Calculated properties

Task: estimate the GGA-PBEsol result for the band of the Si-Cl stretch of Cl bonded to Si (one mode per cell) at the reacting site after the step O-SiMe3* + SiH2Cl2 → O-SiH2Cl* + SiMe3Cl (earlier: SiMe3(NMe2) binds at O-H and loses NMe2 as HNMe2) on alpha-cristobalite SiO₂ (101) surface carrying 4.9 × 10¹⁴ single silanols/cm² (in-plane cell area of 1.6 nm²) (remark: such values missed their lab check in r2SCAN+rVV10; the product may have lower forms).
Answer: band position (harmonic approximation) 512 1/cm

Q: What does GGA-PBEsol give for the band of the scissor of NH2 bonded to Si (2 modes per cell) at the reacting site before the step N-H* + Hf(NEtMe)4 → N-Hf(NEtMe)3* + HNEtMe on NH₂/H-terminated Si(100)-(2×1) (one of each per dimer, all NH₂ on the same side of the dimer row) (in-plane cell area of 1.2 nm²)?
A: The harmonic freq. (intensity-weighted avg.) is 1502 1/cm.

Task: estimate the rev-vdW-DF2 result for the band of the bend of CH bonded to two C and Ru (mixed with the C-C stretch of CH bonded to two C and Ru; the 3rd highest in wavenumber of 4 such; 3 modes per cell) at the reacting site after the step O-H* + Ru(EtCp)(dmpd) → O-Ru(EtCp)* + Hdmpd (dmpd = 2,4-dimethylpentadienyl) on hydroxylated (1̄11) surface of monoclinic HfO₂ with 2.3 terminal OH/nm² and 2.3 bridging OH/nm² (in-plane cell area of 1.3 nm²) (remark: such values missed their lab check in r2SCAN+rVV10; the product may have lower forms).
Answer: harmonic freq. (intensity-weighted avg.) 1006 1/cm

Q: What does rev-vdW-DF2 give for the band of the bend of CH bonded to two C and Ru (mixed with the C-C stretch of CH bonded to two C and Ru; the highest in wavenumber of 4 such; 2 modes per cell) at the reacting site after the step N-H* + RuCp2 → N-Ru(C5H5)* + CpH on β-Si3N4(0001) with 6.0 NH2 and 6.0 NH per nm² (1.5 nm² cell) (remark: such values missed their lab check in r2SCAN+rVV10; the product may have lower forms)?
A: The harmonic freq. (intensity-weighted avg.) is 1386 1/cm.

Q: What does r2SCAN+rVV10 give for a loss peak (mostly the bend of OH bonded to three Al) in the infrared difference spectrum (after less before, reacting groups only, field normal to the surface, 20 cm-1 line width) of the step O-H* + HfCl4 → O-HfCl3* + HCl on hydroxylated α-Al₂O₃(11̄02) slab bearing 4.1 terminal and 4.1 bridged OH per square nanometer of surface (in-plane cell area of 1.2 nm²) (remark: such values missed their lab check in r2SCAN+rVV10; the product may have lower forms)?
A: The band position (harmonic approximation) is 1109 1/cm.

Task: estimate the RPBE at r2SCAN's lattice result for a defect pair of an interstitial H atom and Cl on the O site in monoclinic zirconia [No. 14] (charge -1, at a 3-fold site of O, C1 symmetry, local vibrational mode: the 3rd highest of 3).
Answer: vibrational wavenumber in the harmonic approximation using a cell with 72 sites and a single k point 882 1/cm

Q: What does GGA-PBEsol give for the band of the torsion of CH3 bonded to three Ru (mixed with the rock of CH3 bonded to three Ru; one mode per cell) at the reacting site after the step InMe3 → InMe2* + Me* on bare Ru(0001) (1.0 nm² cell) (remark: such values missed their lab check in r2SCAN+rVV10; the product may have lower forms)?
A: The band position (harmonic approximation) is 493 1/cm.